Calculated properties

Compound	System	Theory	Remark	Core-level Ir 4f7/2 binding energy (from the Fermi level, calibrated to one measured line) [eV]	Core-level Ir 4f7/2 binding-energy shift (relative to the substrate's own line) [eV]	Initial-state part of the Ir 4f7/2 shift (relative to the substrate's own line) [eV]	Final-state (screening) part of the Ir 4f7/2 shift (relative to the substrate's own line) [eV]
adsorbate-free Ir (111) facet	surface Ir atom (bonded to H and 9 Ir; level with the adsorbate-free surface's top heavy atom) beside intact adsorbed SiH2(NEt2)2, θ = 0.63 nm⁻²	r²SCAN ΔSCF on r²SCAN+rVV10 geometries	its lab check passed, but had no case like this; at best metastable, as a reacted form is lower	60.46	-0.35	-0.39	0.04